DFT results

We ran r2SCAN on r2SCAN+rVV10 geometries on the adsorbed product of the step AlMe3 → AlMe2* + Me* on TiN(100) (clean surface) (coverage 0.86 per nm²) (remark: the program warned about the relaxation's electronic state; the product may have lower forms) and found that its work function after adsorption is 3.35 eV.
We ran r2SCAN+rVV10 on the reaction Zr-O + HBr → Zr-Br + H-O of one molecule with one Zr-O bond in a-ZrO2 (at one 2.38 Å bond picked as typical, with the attacked Zr bonded to 6 O, and the leaving O to 4 Zr at angles of 86°, 92° and 92° to the bond) (remark: a learned potential made the glass; the molecule falls apart with no barrier) and found that its calculated E_g(Γ) of the product cell is 3.37 eV.